{"compound": "BaCl2O6", "space_group": "No. 43", "system": "Se incorporated on the Cl sublattice, sublattice concentration 1/8", "method": "DFT-r2SCAN", "net spin moment of the cell [μB]": 1, "largest spin moment on one atom [μB]": 0.225}
{"compound": "Au2F8Mg", "space_group": "No. 12", "system": "S incorporated on the F sublattice (site 1 of 3), sublattice concentration 1/24", "method": "r2SCAN+D4", "net spin moment of the cell [μB]": 1, "largest spin moment on one atom [μB]": 0.605}
{"compound": "ZrSn4S6Se4", "space_group": "P3m1", "system": "N substituting for S (site 4 of 6), 1 in 18", "method": "N12", "net spin moment of the cell [μB]": 0.992, "largest spin moment on one atom [μB]": 0.656}
{"compound": "VIn2AlO6", "space_group": "R3", "system": "neutral V-on-In antisite (site 2 of 2), 40-atom cell", "method": "r2SCAN+rVV10", "net spin moment of the cell [μB]": 10, "largest spin moment on one atom [μB]": 1.667}
{"compound": "t-hafnium oxide", "system": "Co incorporated on the Hf sublattice, 25% Co-doped", "method": "DFT-r2SCAN", "net spin moment of the cell [μB]": 5, "largest spin moment on one atom [μB]": 3.157}
{"compound": "Cl2INa", "space_group": "No. 194", "system": "Se incorporated on the I sublattice, sublattice concentration 1/8", "method": "SCAN", "net spin moment of the cell [μB]": 1, "largest spin moment on one atom [μB]": 0.511}
{"compound": "C2Cr2Hf3N3", "space_group": "No. 160", "system": "S incorporated on the N sublattice (site 1 of 3), sublattice concentration 1/12", "method": "DFT-r2SCAN", "remark": "doubtful", "net spin moment of the cell [μB]": 17.91}
{"compound": "MnNiF6", "space_group": "R-3", "system": "Ti substituting for Mn, 1 in 4", "method": "r2SCAN+rVV10", "net spin moment of the cell [μB]": 17, "largest spin moment on one atom [μB]": 2.648}
{"compound": "Al5Ga2P7", "space_group": "No. 160", "system": "Se incorporated on the P sublattice (site 5 of 7), sublattice concentration 1/21", "method": "DD-r2SCANH", "remark": "doubtful", "net spin moment of the cell [μB]": 0.500, "largest spin moment on one atom [μB]": 0.014}
{"compound": "Al2Ga4N3P3", "space_group": "No. 3", "system": "neutral Al monovacancy (site 2 of 2), simulation box of 24 atoms", "method": "DFT-HSE06", "remark": "doubtful", "net spin moment of the cell [μB]": 0.250, "largest spin moment on one atom [μB]": 0.035}
{"compound": "B2C8HgN8", "space_group": "No. 164", "system": "neutral B monovacancy, simulation box of 38 atoms", "method": "DD-RSH-CAM", "net spin moment of the cell [μB]": 1, "largest spin moment on one atom [μB]": 0.630}
{"compound": "BaO8P2Th", "space_group": "No. 15", "system": "neutral Th on the Ba site, simulation box of 48 atoms", "method": "r2SCAN+D3(BJ)-ATM", "net spin moment of the cell [μB]": 2, "largest spin moment on one atom [μB]": 0.861}
{"compound": "Cs2NaYCl6 (cesium sodium yttrium chloride)", "space_group": "No. 225", "system": "Se incorporated on the Cl sublattice, sublattice concentration 1/24", "method": "DFT-r2SCAN", "net spin moment of the cell [μB]": 1, "largest spin moment on one atom [μB]": 0.664}
{"compound": "ClF3Sn2", "space_group": "No. 198", "system": "neutral Cl self-interstitial, simulation box of 24 atoms", "method": "DFT-r2SCAN", "net spin moment of the cell [μB]": 1, "largest spin moment on one atom [μB]": 0.238}
{"compound": "AgFSrTe", "space_group": "No. 129", "system": "Bi incorporated on the Te sublattice, sublattice concentration 1/8", "method": "WC", "remark": "doubtful", "net spin moment of the cell [μB]": 0.305, "largest spin moment on one atom [μB]": 0.108}
{"compound": "Bi2CaO4", "space_group": "No. 12", "system": "Zr incorporated on the Bi sublattice, sublattice concentration 1/8", "method": "DFT-HSE06", "remark": "doubtful", "net spin moment of the cell [μB]": 0.000, "largest spin moment on one atom [μB]": 0.000}
{"compound": "Si", "space_group": "C2/m", "system": "Al substituting for Si (site 1 of 4), 2.08% Al", "method": "r2SCAN+rVV10", "remark": "doubtful", "net spin moment of the cell [μB]": 0.249, "largest spin moment on one atom [μB]": 0.022}
{"compound": "Al4As6BIn", "space_group": "No. 156", "system": "Sn incorporated on the As sublattice (site 4 of 6), sublattice concentration 1/24", "method": "SOGGA", "remark": "doubtful: the moment doesn't fit the electron count, so bands are partly filled on this k-mesh", "net spin moment of the cell [μB]": 0.784, "largest spin moment on one atom [μB]": 0.126}
{"compound": "delafossite silver indium oxide", "space_group": "No. 166", "system": "W incorporated on the Ag sublattice, sublattice concentration 1/7", "method": "DFT-PBEsol", "remark": "doubtful: the moment doesn't fit the electron count, so bands are partly filled on this k-mesh", "net spin moment of the cell [μB]": 1.663, "largest spin moment on one atom [μB]": 0.564}
{"compound": "IrO6Sr4", "space_group": "No. 167", "system": "Se incorporated on the O sublattice, sublattice concentration 1/24", "method": "DFT-PBEsol", "net spin moment of the cell [μB]": 4, "largest spin moment on one atom [μB]": 0.536}
{"compound": "KTaO3 (potassium tantalate)", "space_group": "No. 12", "system": "Zr incorporated on the Ta sublattice, sublattice concentration 1/6", "method": "DFT-PBEsol", "net spin moment of the cell [μB]": 1, "largest spin moment on one atom [μB]": 0.431}
{"compound": "Al2Se4Sr", "space_group": "No. 66", "system": "Sn incorporated on the Al sublattice, sublattice concentration 1/16", "method": "DFT (LDA)", "net spin moment of the cell [μB]": 1, "largest spin moment on one atom [μB]": 0.144}
{"compound": "SnC2N2S2", "space_group": "P-1", "system": "As substituting for S (site 1 of 2), 1 in 8", "method": "HLE16", "net spin moment of the cell [μB]": 0.996, "largest spin moment on one atom [μB]": 0.465}
{"compound": "2H-molybdenum disulfide", "system": "Li incorporated on the Mo sublattice, sublattice concentration 1/8", "method": "r2SCAN+rVV10", "remark": "doubtful: the moment doesn't fit the electron count, so bands are partly filled on this k-mesh", "net spin moment of the cell [μB]": 2.188, "largest spin moment on one atom [μB]": 0.309}
{"compound": "CaO8TeZr2", "space_group": "No. 65", "system": "P incorporated on the O sublattice (next to 1 Ca, 1 Te and 1 Zr), sublattice concentration 1/16", "method": "DFT-r2SCAN", "net spin moment of the cell [μB]": 1, "largest spin moment on one atom [μB]": 0.194}
{"compound": "Br3CsK2", "space_group": "No. 164", "system": "neutral Br monovacancy (next to 3 Cs and 3 K), simulation box of 24 atoms", "method": "DFT-r2SCAN", "net spin moment of the cell [μB]": 1, "largest spin moment on one atom [μB]": 0.029}
{"compound": "CFeY2Zn", "space_group": "No. 123", "system": "neutral Y on the Zn site, simulation box of 30 atoms", "method": "BLYP", "remark": "doubtful", "net spin moment of the cell [μB]": 0.001}
{"compound": "Cu3Ga4InO8", "space_group": "No. 25", "system": "neutral Ga monovacancy (site 1 of 2), simulation box of 32 atoms", "method": "DFT-r2SCAN", "remark": "doubtful: the moment doesn't fit the electron count, so bands are partly filled on this k-mesh", "net spin moment of the cell [μB]": 0.812, "largest spin moment on one atom [μB]": 0.144}
{"compound": "ramsdellite-type titanium dioxide", "system": "Au incorporated on the Ti sublattice, sublattice concentration 1/8", "method": "DFT-r2SCAN", "net spin moment of the cell [μB]": 1, "largest spin moment on one atom [μB]": 0.372}
{"compound": "Br12NiSc7", "space_group": "No. 148", "system": "neutral Br monovacancy (site 2 of 2), simulation box of 40 atoms", "method": "DFT-PBEsol", "net spin moment of the cell [μB]": 2.989, "largest spin moment on one atom [μB]": 0.565}
{"compound": "Ir2O6Sr", "space_group": "No. 162", "system": "Pt incorporated on the Ir sublattice, sublattice concentration 1/6", "method": "DFT-HSE06", "remark": "doubtful", "net spin moment of the cell [μB]": 3, "largest spin moment on one atom [μB]": 1.146}
{"compound": "zinc-blende aluminum phosphide", "space_group": "No. 216", "system": "Ni incorporated on the Al sublattice, sublattice concentration 1/27", "method": "r2SCANh", "net spin moment of the cell [μB]": 3, "largest spin moment on one atom [μB]": 1.343}